Simulation summary

Crystal & Symmetry & System & Theory & Density of states within about 0.2 eV of the Fermi level [states/eV per atom] \\
\hline
hexagonal Zr₂Sn & P6₃/mmc, hexagonal & (101̄0)-oriented surface, 8.7 Å slab & MS-B86bl & 0.937 \\